Simulation summary

| compound | space group | functional | shear modulus G [GPa] | elastic modulus [GPa] | Poisson coefficient | crystallographic density D_x [g/cm^3] | bulk modulus −V(∂P/∂V) [GPa] | universal anisotropy index (5G_V/G_R + K_V/K_R − 6) |
|---|---|---|---|---|---|---|---|---|
| monoclinic Ag₂Au₄Ca₃ | C2/m, #12 | r²SCAN | 16.8 | 46.3 | 0.38 | 9.13 | 56.9 | 1.3 |